Calculated properties

When Ca3SiP4 (Pnma) is calculated with r²SCAN, the ΔE_hull is 99 meV atom⁻¹, the E_coh per atom is 4.05 eV per atom and the mass density is 2.59 g/cm3.
When YCo(CN)6 (No. 194) is calculated with r²SCAN shifted to the HSE06 gap, the E_onset (direct absorption, α = 1/μm) is 6.39 eV, the calculated excess of the optical onset over the energy gap is 0.30 eV, the E_onset (direct absorption, α = 10/μm) is 6.54 eV, the coefficient of direct absorption for 589 nm light is 0.00 per μm and the ideal solar cell efficiency for a 0.5 μm thick absorber with direct absorption only is 0.0 %.
When Ni5Sb2 (No. 12) is calculated with r²SCAN, the absorption cross section per unit volume of a small sphere in water from 400 to 700 nm is 21 μm²/μm³ and the absorption cross section per unit volume of a small sphere in water from 700 to 1350 nm is 6.5 μm²/μm³.
We ran r²SCAN on YSi3 (No. 139) and found that its d_NN(Si–Si) is 2.40 angstrom and its nearest-neighbour Y–Si distance is 2.98 angstrom.
We ran r²SCAN on Ru2ZrAl (P4/mmm) and found that its interband imaginary permittivity ε″ at 0.5 eV is 32, its interband imaginary permittivity ε″ at 0.75 eV is 17, its interband imaginary permittivity ε″ at 1 eV is 7.4, its interband imaginary permittivity ε″ at 1.25 eV is 11, its interband imaginary permittivity ε″ at 1.5 eV is 11 and its interband imaginary permittivity ε″ at 2 eV is 13.
When Tl3MnIn3Cl8 (No. 166) is calculated with r²SCAN+U+rVV10 shifted to the HSE06 gap, the n(0) is 2.05, the electronic dielectric constant is 4.19, the n(589 nm) is 2.17, the Δn (long-wavelength limit) is 0.001, the optical birefringence at 589 nm is 0.001 and the E_onset (direct absorption, α = 1/μm) is 2.74 eV.
We ran r²SCAN on Y2Fe3Rh (P63/mmc) and found that its ⟨V_Bader⟩(Y) is 15.2 Å³, its ⟨V_Bader⟩(Fe) is 16.7 Å³ and its ⟨V_Bader⟩(Rh) is 22.8 Å³.
When Ni2P5O15 (P2/c) is calculated with r²SCAN+U, the 3d-projected electron count per Ni site in the occupied bands is 8.0, the Ni 3d-band center vs. E_F (occupied states) is -2.75 eV, the 3p-projected electron count per P site in the occupied bands is 1.1, the P 3p-band center vs. E_F (occupied states) is -6.06 eV, the 2p-projected electron count per O site in the occupied bands is 5.0 and the O 2p-band center vs. E_F (occupied states) is -3.28 eV.
When GaTiI4 (No. 12) is calculated with r²SCAN+U+rVV10, the conduction-band mass along the layers is 2.8 m_e, the electron density-of-states effective mass is 6.5 m_e, the effective conduction band density of states (300 K) is 4.2e+20 cm^-3, the energy difference from the first conduction band to the next with the same spin is 0.11 eV, the effective mass of holes is 0.37 m_e and the in-plane hole effective mass is 0.28 m_e.
We ran r²SCAN on Rb3Na(CO3)2 (No. 164) and found that its atomic volume is 16.4 Å³ per atom.
We ran r²SCAN on Y6AgAl (No. 139) and found that its nearest-neighbour Y–Ag distance is 3.17 angstrom, its nearest-neighbour Y–Al distance is 3.17 angstrom and its d_NN(Y–Y) is 3.51 angstrom.
When NaTlZrCl6 (No. 163) is calculated with HSE06, the calculated minimum vertical gap between the valence and conduction bands is 3.94 eV, the calculated band gap including spin-orbit coupling is 3.70 eV and the calculated lowest direct energy gap with spin–orbit effects is 3.87 eV.
When YMgPt4Si2 (No. 38) is calculated with r²SCAN, the interband imaginary permittivity ε″ at 3 eV is 13 and the interband imaginary permittivity ε″ at 5 eV is 8.0.
When HoNiAl2 (Cmcm) is calculated with r²SCAN, the 450 nm reflectance is 52 %, the 550 nm reflectance is 53 %, the 633 nm reflectance is 56 % and the 650 nm reflectance is 57 %.
We ran HSE06 on SrMg2I6 (No. 12) and found that its calculated bandgap energy is 4.32 eV.
When Cu4Ga3 (R-3) is calculated with r²SCAN, the nearest-neighbour Cu–Ga distance is 2.48 angstrom and the d_NN(Cu–Cu) is 2.58 angstrom.
We ran r²SCAN on La3CuGeS7 (P63) and found that its rigidity modulus is 33.9 GPa, its modulus of elasticity is 86.4 GPa, its Poisson ratio (ν) is 0.28, its mass density is 4.69 g/cm3, its bulk modulus B is 64.3 GPa and its universal anisotropy is 0.10.
We ran r²SCAN on BaLa2Rh (No. 166) and found that its E_form is -0.42 eV per atom.
We ran r²SCAN on Ba2Pd3P3 (Immm) and found that its real part of the dielectric constant at a wavelength of 633 nm is 3.8 and its optical dielectric constant (imaginary part, 633 nm) is 9.0.
We ran r²SCAN+rVV10 on Rb4TlI5 (No. 71) and found that its CBM effective mass is 0.52 m_e.
When Y2Ir2Ge (No. 15) is calculated with r²SCAN, the average interband ε₂ between 800 and 2500 nm is 34.
When LiScPo2 (No. 164) is calculated with r²SCAN+rVV10 shifted to the HSE06 gap, the calculated excess of the optical onset over the energy gap is 0.76 eV, the E_onset (direct absorption, α = 10/μm) is 1.83 eV, the coefficient of direct absorption for 589 nm light is 26 per μm and the ideal solar cell efficiency for a 0.5 μm thick absorber with direct absorption only is 13.2 %.
We ran r²SCAN+U shifted to the HSE06 gap on Na3Li3Mn2(CO3)2(PO4)2 (No. 1) and found that its RI (λ = 589 nm, close to the ac-plane normal) is 1.56, its real part of the refractive index at 589 nm with the electric field 21° off the a axis is 1.62 and its 589 nm refractive index for polarization 18° off the c-axis is 1.64.
When SrZn2Br6 (No. 15) is calculated with r²SCAN+rVV10 shifted to the HSE06 gap, the refractive index at 589 nm for light polarized almost perpendicular to the bc plane is 1.84, the refractive index along the b axis at 589 nm is 1.85 and the 589 nm refractive index for polarization 7° off the c-axis is 1.87.